DFT results

Y-Ir-In compound YIrIn (space group C2/m) | DFT-r2SCAN | ⟨d_NN⟩ (Ir site, 9-fold coordination): 2.858 angstrom
Ir4Hf8As3P (space group Cm) | DFT-r2SCAN | ⟨d_NN⟩ (Ir site, 9-fold coordination): 2.757 angstrom